First-principles data

Crystal, Case, Theory, Remark, Result
isolated neutral O–Ti diatomic system, "Φ = V/VC, with VC the bare-nucleus Coulomb repulsion, lowest electronic state found", scalar-relativistic r2SCAN, not checked against measurements, screening function of the repulsive pair potential at 0.125 Å 0.438; screening function of the repulsive pair potential at 0.15 Å 0.385; screening function of the repulsive pair potential at 0.2 Å 0.297; screening function of the repulsive pair potential at 0.25 Å 0.231; screening function of the repulsive pair potential at 0.3 Å 0.184; screening function of the repulsive pair potential at 0.35 Å 0.150
junction of two Cu3Au-type Al3Sc(111) electrodes separated by a layer of F with an areal density of 8.1 atoms nm⁻², "listed bottom first, close-packed rows parallel across the junction, the two leads twinned", r²SCAN, this method missed its lab check; an idealized interface; a lower structure may exist, W_sep (weakest cleavage plane) 1.33 J/m^2
monoclinic gallium(III) oxide, "complex of substitutional Zn on the Ga site and substitutional C on the O site (ZnGa–CO), charge +3, at a 4-fold site of Ga and a 3-fold site of O, C1 symmetry, local vibrational mode: the 2nd highest of 3", RPBE at r2SCAN's lattice, "its lab check passed, but had no case like this", harmonic vibrational frequency 1321 cm⁻¹
clean Si(100)-p(2×2) with buckled dimers, "O atom (in CHO2; bonded to C, and to Si of the surface) of reacted HCOOH (split into CHO2 (on Si) and H (on Si)), θ = 0.85 nm⁻²", HSE06 ΔSCF on r2SCAN+rVV10 geometries, not checked against measurements; other products may be lower, O 1s binding energy shift relative to O bonded to C in gas-phase HCOOH -1.22 eV